First-principles data

Formula & Space group & System & Method & Remark & Result \\
\hline
gas-phase dissociation ZnMe(NEtMe) → Zn(NEtMe) + CH3 & - & - & CCSD(T)//ωB97X-D3(BJ) & not checked against measurements & 0 K bond dissociation energy 3.34 eV \\
β-Ga2O3 (C2/m) with W on 4.17% of the Ga sites (1.6×10²¹ cm⁻³) & - & periodic array of neutral dopants, site beside 6 O, at the undoped r2SCAN lattice, site symmetry m, no spin-orbit coupling & HSE06 on r2SCAN geometries & not checked against measurements & magnetic moment per dopant atom 3 μ_B; magnetic moment of the tungsten atom 2.33 μ_B; spin magnetic moment on the atoms coordinating W 0.09 μ_B \\
Pca2₁ Hf₀.₅Zr₀.₅O₂ with Sc on 3.12% and Ta on 3.12% of the cation sites & - & zero stress, one Hf₁₅Zr₁₅ScTaO₆₄ SQS supercell, coherent switching path through the t-phase & HSE06 on r2SCAN+rVV10 geometries & not checked against measurements & polarization switching barrier 59.1 meV per formula unit \\
antipolar orthorhombic (Pbca) Hf₀.₅Zr₀.₅O₂ doped with 12.5 cat.% In, charge-compensated by oxygen vacancies on 3.12% of the O sites & - & unstressed, disorder represented by a single Hf₁₄Zr₁₄In₄O₆₂ quasirandom cell & DFT (r2SCAN) & not checked against measurements & E − E_Pca2_1 -9.2 meV per formula unit \\
gas-phase reaction [ZnMe(SH)]2 → 2 ZnMe(SH) & - & - & PBE0-D3(BJ) & not checked against measurements & ΔH_diss at 298 K 80.4 kJ/mol; ΔS of reaction at T = 298 K and p = 1 bar 168 J/(mol K) \\
CaZnGe & P63/mmc & r2SCAN structure & LAK + Boltzmann transport with a constant relaxation time & the same calculation in r2SCAN missed its lab check on Hall coefficients for a constant mean free path; its Fermi surface is small, so slight doping could change this greatly; the mean Hall coefficient's sign depends on the scattering that is assumed & ordinary R_H at 295 K (H ∥ a, low-field limit, negative if electron-like) 104 ×10⁻¹⁰ m³/C; low-field ordinary Hall coefficient R_H at 295 K for B ∥ c 477 ×10⁻¹⁰ m³/C; orientationally averaged weak-field ordinary Hall coefficient at 295 K 228 ×10⁻¹⁰ m³/C \\
oxygen vacancy near the interface of silicon (001) with Si₄O₅N₂ & - & 0.3 Å into the amorphous Si4O5N2 from interface 1, total charge 0, reaction: Si-Si + H2 → Si-H + H-Si & r2SCAN + transition-state theory with a kT/h prefactor & one path at one site in one model; not checked against measurements & log₁₀ of the forward reaction rate (s⁻¹) including zero-point energy at 125 °C -4.6; log₁₀ of the forward reaction rate (s⁻¹) including zero-point energy at 400 °C 2.8; log10 k_r (s⁻¹, ZPE-corrected, T = 125 °C) -13.9; log10 k_r (s⁻¹, ZPE-corrected, T = 400 °C) -2.7 \\
an adlayer of BH on Ir(211) & - & 1.09 nm² cell & rev-vdW-DF2 & - & work function at an adsorbate density of 0.9 nm⁻² 5.55 eV; q_Bader per adsorbate (average, 0.9 nm⁻²) 0.16 e; work function at an adsorbate density of 5.5 nm⁻² 5.67 eV; q_Bader per adsorbate (average, 5.5 nm⁻²) 0.20 e; work function at an adsorbate density of 9.1 nm⁻² 5.71 eV; q_Bader per adsorbate (average, 9.1 nm⁻²) 0.23 e \\
amorphous In-Ga-Zn oxide (In:Ga:Zn = 2:1:2) & - & O atom (bonded to 3 In and 1 Ga; to 3 In without the defect; 3.12 Å from the defect) at an O vacancy holding one H (charge -1; as H on metal; the missing O was bonded to 3 In and 1 Ga; nearest metals Ga at 1.6 Å, In at 2.2 Å, In at 2.4 Å, In at 2.5 Å and Ga at 3.4 Å) & DFT (r2SCAN) & such values missed their lab check; a learned potential made the glass; it may ionize in a larger cell; metals trap two of the electrons, and in HSE06 such forms are almost never as stable as charge +1; includes a lasting rearrangement of the glass & ¹⁷O NMR quadrupolar coupling parameter C_Q 3.63 MHz; electric field gradient asymmetry parameter 0.38 \\
BAs & F4̄3m, no. 216 & (110) APB with an in-plane rigid-body translation & DFT (r2SCAN) & - & expansion normal to the fault plane 0.302 Å \\
zinc blende GaP & F4̄3m, no. 216 & nitrogen replacing phosphorus next to a phosphorus vacancy, minimum-energy configuration at every charge state & DD-r2SCAN & not checked against measurements & relaxation volume for q = +3, E_F at the VBM -0.9 Å3; relaxation volume in charge state +3 with the Fermi level at the conduction band minimum -9.5 Å3; lowest (most negative or least positive) strain derivative of the formation energy among defect orientations, (001) biaxial tension, charge state +3, Fermi level at the valence band maximum -41 meV/%; max. slope of formation energy vs. (001) biaxial tensile strain across orientational variants of the defect, q = +3, E_F = VBM 29 meV/%; rate of change of the formation energy with uniaxial-stress tensile strain along [110], q = +3, Fermi energy at the valence band edge, lowest value over orientations -45 meV/%; strain coefficient of the formation energy (tension positive) for uniaxial loading along [110] with free lateral relaxation, most positive over orientations, charge +3, Fermi level at E_V 18 meV/% \\
a-HfO₂ with an OH site density of 6.7 sites/nm² & - & reaction [C4H10O3Si]H* + HfCp(NMe2)3 → [C4H10O3Si]Hf(C5H5)(NMe2)2* + HNMe2 (HfCp(NMe2)3 = (cyclopentadienyl)tris(dimethylamido)hafnium) at a full inhibitor layer of butyltrihydroxysilane (bound by Si(nBu)(OH)3 + OH* → SiC4H11O3* + H2O; 4.2 per nm²), less one molecule per cell,, 1.19 nm² slab cell, gas phase at 10 Pa & transition-state theory on HSE06-D3(BJ)//r2SCAN+rVV10 & not checked against measurements; an unconfirmed saddle; one patch of a glass that a learned potential made; the reference layer relaxed to a lower form; with estimated vibrations & E_a(from adsorbed state, 250 °C) in the Arrhenius rate law 0.15 eV; common logarithm of the forward reaction rate coefficient (per second, from the adsorbed state) at 250 °C 9.5; base-10 logarithm of the reverse rate coefficient in s⁻¹ at 250 °C 8.7; log10 of the reaction probability at 250 °C -1.9 \\
amorphous Si₃N₄ film surface with NH₂ and NH site densities of 4.3 and 4.3 nm⁻², respectively & - & (benzene)(1,3-cyclohexadiene)ruthenium adsorbed, 1.16 nm² slab cell, gas phase at 10 Pa & transition-state theory on optB88-vdW//r2SCAN+rVV10 & not checked against measurements; one patch of a glass that a learned potential made; the slab has a lower form & log10 of the fractional coverage of physisorbed or chemisorbed intact molecules in equilibrium with the gas at 250 °C, not counting reactions -4.9 \\
amorphous InGaZnO₄ with an O vacancy & - & arithmetic mean over O sites with 3-fold coordination by Ga & DFT (r2SCAN) & a learned potential made the glass; not checked against measurements & energy relative to the average O site, charge +2 0.05 eV \\
amorphous Ga-Zn oxide (Ga:Zn = 1:1) & - & O atom (bonded to 1 Ga and 2 Zn; 3.14 Å from the defect) at an O vacancy (charge +2; the missing O was bonded to 2 Ga and 2 Zn; nearest metals Ga at 2.5 Å, Zn at 2.6 Å, Zn at 3.0 Å, Ga at 3.1 Å and Zn at 3.1 Å) & HSE06 on r2SCAN geometries & such values missed their lab check; a learned potential made the glass & ¹⁷O NMR quadrupolar coupling parameter C_Q 4.06 MHz \\
AlN & P6₃mc, no. 186 & B4 phase, fixed isotropic pressure 8 GPa, shear plane (0001), shear direction [11̄00], all other stresses relaxed, hydrostatic state as the reference for stress and strain & DFT (r2SCAN) & not checked against measurements & τ_ideal (true shear stress, first peak) 20.9 GPa; engineering shear strain γ_m corresponding to the stress maximum 28 % \\
(0001̄)-oriented 4H-SiC with bilayer surface steps and an adlayer of H & - & band of the Si-H stretch of SiH3 bonded to Si (3 modes per cell) at the reacting site after the step SiH2(g) + H* → SiH3* (at a surface Si atom at a step's edge; with very narrow terraces), 2.6 nm² per periodic cell & r2SCAN+rVV10 & the product may have lower forms & intensity-weighted mean harmonic frequency 2189 cm⁻¹; anharmonicity-corrected wavenumber (Morse model) 2112 cm⁻¹; harmonic wavenumber after deuteration (H → D) 1575 cm⁻¹ \\
an intermediate of the gas-phase ligand exchange Pt(MeCp)(CH3)3 + AlH(CH3)2 → PtH(MeCp)(CH3)2 + Al(CH3)3 & - & singlet, with both the old and the new bonds & ωB97X-D3(BJ) & - & r_Al–C (bond formed during the reaction) 2.23 Å; MBO of the Al–C bond that forms in the reaction 0.50 \\
rutile-structured TiO₂ with 2 aluminum substituted for titanium and 1 missing oxygen atom per 16 formula units & - & monodomain (110) epilayer, +1% biaxial strain, most stable arrangement identified, sp. gr. Cm, ideal rutile crystal axes a ≤ b, constant-strain conditions at 0 K & r2SCAN+rVV10 with PBEsol's Born charges and ε∞ & this method missed its lab check; the rutile cell can't hold a distortion that may lower it; for one orientation of the dopants; the cell is polar, so this may be a frozen ferroelectric's response; undoped rutile TiO2 comes out much too soft & mean zero-frequency dielectric permittivity ε(0) 135; out-of-plane static dielectric constant 72.0; a-axis static dielectric constant 92.4; static dielectric constant along b 92.4; c-axis static dielectric constant 220 \\
hydroxylated (1̄11) surface of monoclinic ZrO₂, with 4.5 bridging OH groups per nm² & - & reaction [C5H7O2]* + MoO2Cl2 → Cl* + [C5H7O2]MoO2Cl* at a full inhibitor layer of acetylacetone (enol) (bound by Hacac + OH* → C5H7O2* + H2O; 3.0 per nm²), less one molecule per cell,, in-plane cell area 1.33 nm² & HSE06-D3(BJ)//r2SCAN+rVV10 & not checked against measurements; the reference layer relaxed to a lower form & ΔE‡ relative to the separated reactants -0.47 eV; E_a from the adsorbed state 1.19 eV; final-state energy with products adsorbed, relative to reactants at infinite separation -0.77 eV \\
reaction Rh(hfac)(CO)2(g) + 5/4 N2H4(g) → Rh(s) + CF3CHO(g) + 2 HCN(g) + 3 CO(g) + 1/4 N2(g) + 3 HF(g) & - & hfac: hexafluoroacetylacetonate & r2SCAN+rVV10//rev-vdW-DF2 & this method missed its lab check, putting depositions too far uphill & reaction energy without zero-point or thermal corrections 4.08 eV; Gibbs reaction energy at 200 °C, all gases at 1 bar each -1.78 eV; Gibbs reaction energy at 300 °C, all gases at 1 bar each -2.87 eV; Gibbs reaction energy at 400 °C, all gases at 1 bar each -3.95 eV \\
glassy Hf₂Si₂O₅N₂ & - & reaction Hf-N + NH3 → Hf-NH2 + H-N of one molecule with one Hf-N bond, cleavage product of one typical scissile bond (2.33 Å), from attack at Hf bearing 6 O and 1 N, leaving-group N attached to 1 Si and 3 Hf at 90°, 101° and 114° to the original bond & r2SCAN+rVV10 & a learned potential made the glass; other bonds change too & QTAIM charge of the attacked Hf center 2.60 e; net atomic charge of the leaving N from Bader analysis -1.79 e; Bader charge of the molecule-derived N -1.39 e; QTAIM charge of the transferred H atom 0.42 e \\
Ti-substituted Hf₀.₅Zr₀.₅O₂ (monoclinic, P21/c) with a Ti cation fraction of 6.25% & - & +3% biaxial strain relative to the polar phase's (001) plane, lowest-energy orientation for this phase, one Hf₁₅Zr₁₅Ti₂O₆₄ SQS cell & r2SCAN+rVV10 & - & density (ρ) 7.672 g/cm3; effective IR-active phonon frequency 332 cm⁻¹ \\
a-InGaO (In:Ga = 1:5) & - & Ga atom (with a share of the trapped electrons; neighbours O at 1.91, 1.94, 2.05 and 2.14 Å; nearest metal In at 2.64 Å; 1.76 Å from the defect) at an O vacancy (charge 0; the missing O was bonded to 1 In and 2 Ga; nearest metals In at 1.5 Å, Ga at 1.8 Å, Ga at 2.5 Å, Ga at 3.4 Å and Ga at 3.7 Å) & r2SCAN ΔSCF & not checked against measurements; a learned potential made the glass & ΔBE(Ga 2p) relative to the Ga mean in the defect-free film -0.29 eV \\